Crystal & System & Method & Remark & Fraction of reflected electrons that keep their in-plane wavevector & Fraction of electrons reflected into another band \\
\hline
Cl/CoSi$_2$(111) (fluorite, Si-terminated, 4.1 Cl atoms/nm², random deposition + anneal) & mean (n = 2), as-cut d$_{12}$ = 0.77 Å from top layer to next (Co) layer, surface cell A = 147 Å² & DFT-r2SCAN & not checked against measurements & 0.30 & 0.52 \\
IrAl(110) (CsCl structure type) covered by a thin melt-quenched Al$_2$O$_3$ overlayer & layer areal density 49 atoms/nm², average of 2 samples, 101 Å² in-plane cell & DFT-r2SCAN & not checked against measurements; a learned potential made the layer; a wider cell would probably scatter more & 0.85 & 0.08 \\
Pd/Si-terminated Fe2P-type Pd2Si(0001) with a flat, clean surface & cut with its top layer 1.75 Å above the next (Pd/Si) layer, termination variant 1, 145 Å² surface cell & DFT-r2SCAN & not checked against measurements & 1 & 0.14 \\
body-centered cubic Mo(211) covered by a thin melt-quenched TiN overlayer & layer areal density 44 atoms/nm², average of 2 samples, 146 Å² in-plane cell & DFT-r2SCAN & not checked against measurements; a learned potential made the layer; so thin a layer can crystallize, which makes the result depend on the cell & 0.31 & 0.43 \\
hcp ruthenium (0001) surface beneath a thin melt-quenched layer of Si$_3$N$_4$ & layer areal density 48 atoms/nm², average of 2 samples, 101 Å² in-plane cell & DFT-r2SCAN & not checked against measurements; a learned potential made the layer & 0.23 & 0.60 \\
fcc Rh(111) slab with one Al adsorbate atom per surface supercell & cell cross-section parallel to the surface: 100 Å² & DFT-r2SCAN & not checked against measurements & 0.71 & 0.37 \\
fcc Al(100) with a thin TiN capping layer generated by melt-quench & layer areal density 44 atoms/nm², average of 2 samples, 128 Å² in-plane cell & DFT-r2SCAN & not checked against measurements; a learned potential made the layer; so thin a layer can crystallize, which makes the result depend on the cell & 0.21 & 0.11 \\
N-adsorbed bcc Mo(110), 1 N atom per simulation cell & cell cross-section parallel to the surface: 112 Å² & DFT-r2SCAN & not checked against measurements & 0.69 & 0.23 \\
fcc Ag(111) with one adsorbed Ag atom per cell & cell cross-section parallel to the surface: 117 Å² & DFT-r2SCAN & not checked against measurements & 0.79 & 0.00 \\
Al-terminated CsCl-type NiAl(111) with 7.8 O atoms per nm², deposited at random and annealed & mean of 2 samples, 128 Å² surface cell & DFT-r2SCAN & not checked against measurements & 0.31 & 0.16 \\
P21/m AuAl(010) with one adsorbed H atom per cell & 160 Å² surface cell, cell with β = 92° & DFT-r2SCAN & not checked against measurements; a wider cell would probably scatter more & 0.88 & 0.23 \\
N adatom on Si-terminated NiSi$_2$(111) (fluorite structure), one per surface cell & as-cut d$_{12}$ = 0.78 Å, second layer (Ni), 151 Å² surface cell & DFT-r2SCAN & not checked against measurements & 0.91 & 0.26 \\
NiSi(010) (MnP structure type) covered by a thin melt-quenched TaN overlayer & layer areal density 44 atoms/nm², average of 2 samples, 114 Å² in-plane cell & DFT-r2SCAN & not checked against measurements; a learned potential made the layer & 0.33 & 0.63 \\
Pnma Rh2Si(010) roughened by 0.5 monolayer of its own atoms on random lattice sites & configurational average (2 samples), supercell area A = 80 Å² & DFT-r2SCAN & not checked against measurements; a wider cell would probably scatter more & 0.61 & 0.59 \\
fcc Cu(100) with 7.8 O atoms per nm², deposited at random and annealed & mean of 2 samples, 102 Å² surface cell & DFT-r2SCAN & not checked against measurements & 0.23 & 0.00 \\
Pmmn Cu3Al(100) with 16.3 O atoms per nm², deposited at random and annealed & mean of 2 samples, 92 Å² surface cell, with the a axis shorter than b & DFT-r2SCAN & not checked against measurements & 0.34 & 0.63 \\
flat, adsorbate-free fcc Ir(111) surface & cell cross-section parallel to the surface: 102 Å² & DFT-r2SCAN & not checked against measurements & 1 & 0.39 \\
hcp Ru(10-10) roughened by 0.25 monolayer of its own atoms on random lattice sites & mean of 2 samples, cut with its top layer 0.78 Å above the next, 92 Å² surface cell & DFT-r2SCAN & not checked against measurements & 0.38 & 0.60 \\
C54 TiSi2(001) under a thin melt-quenched SiOCH layer & layer of 53 atoms per nm², mean of 2 samples, 157 Å² surface cell, with a the shortest axis and c the longest & DFT-r2SCAN & not checked against measurements; a learned potential made the layer; the bare face reconstructs in this cell & 0.31 & 0.55 \\
(110) face of CsCl-type IrAl with an isolated O adatom in each surface cell & cell cross-section parallel to the surface: 101 Å² & DFT-r2SCAN & not checked against measurements; a wider cell would probably scatter more & 0.87 & 0.06 \\
bcc Mo(211) under a thin melt-quenched MoO2 layer & layer of 41 atoms per nm², mean of 2 samples, 146 Å² surface cell & DFT-r2SCAN & not checked against measurements; a learned potential made the layer; a lower electronic state was found but not used & 0.39 & 0.37 \\
fcc Al(111) slab with one N adsorbate atom per surface supercell & cell cross-section parallel to the surface: 111 Å² & DFT-r2SCAN & not checked against measurements & 0.55 & 0.06 \\
body-centered cubic Mo(111) covered by a thin melt-quenched Al$_2$O$_3$ overlayer & layer areal density 48 atoms/nm², average of 2 samples, 155 Å² in-plane cell & DFT-r2SCAN & not checked against measurements; a learned potential made the layer & 0.62 & 0.52 \\
D513 Ni2Al3(11-20) with one adsorbed C atom per cell & cell cross-section parallel to the surface: 135 Å² & DFT-r2SCAN & not checked against measurements & 0.64 & 0.34 \\
fcc Rh(100) capped with a thin melt-quenched Ru layer & layer areal density 28 atoms/nm², average of 2 samples, 116 Å² in-plane cell & DFT-r2SCAN & not checked against measurements; a learned potential made the layer; so thin a layer can crystallize, which makes the result depend on the cell & 0.79 & 0.24 \\
fcc Ir(111) capped with a thin melt-quenched Ta layer & layer areal density 26 atoms/nm², average of 2 samples, 102 Å² in-plane cell & DFT-r2SCAN & not checked against measurements; a learned potential made the layer; so thin a layer can crystallize, which makes the result depend on the cell & 0.42 & 0.50 \\
fcc Rh(111) with a thin TaN capping layer generated by melt-quench & layer areal density 44 atoms/nm², average of 2 samples, 100 Å² in-plane cell & DFT-r2SCAN & not checked against measurements; a learned potential made the layer & 0.38 & 0.47 \\
Si-terminated C54 TiSi2(010) with one adsorbed F atom per cell & cut with its top layer 0.72 Å above the next (Ti) layer, 163 Å² surface cell, with a the shortest axis and c the longest & DFT-r2SCAN & not checked against measurements; the bare face reconstructs in this cell & 0.67 & 0.39 \\
Al-terminated θ-CuAl2(100) with a flat, clean surface & as-cut d$_{12}$ = 1.09 Å, second layer (Al), 115 Å² surface cell & DFT-r2SCAN & not checked against measurements; the bare face reconstructs in this cell & 0.73 & 0.24 \\
MnP-type RhSi(010) roughened by a half-monolayer strip of its own atoms between two straight steps & terrace width of about 12.8 Å, 142 Å² surface unit cell & DFT-r2SCAN & not checked against measurements & 0.57 & 0.53 \\
(110) face of CsCl-type RuAl with an isolated Cl adatom in each surface cell & cell cross-section parallel to the surface: 101 Å² & DFT-r2SCAN & not checked against measurements & 0.77 & 0.35 \\
Pmmn Cu3Al(100) under a thin melt-quenched TiN layer & layer of 43 atoms per nm², mean of 2 samples, 92 Å² surface cell, with the a axis shorter than b & DFT-r2SCAN & not checked against measurements; a learned potential made the layer; so thin a layer can crystallize, which makes the result depend on the cell & 0.40 & 0.68 \\